Simulation summary

Compound	Space group	Case	Theory	Lowest phonon frequency (over a small supercell's wavevectors without the translations, negative if imaginary, at 17.5% tensile strain) [THz]
cubic gallium(III) antimonide	F-43m	in tension along [110], other stresses relaxed	r2SCAN	1.46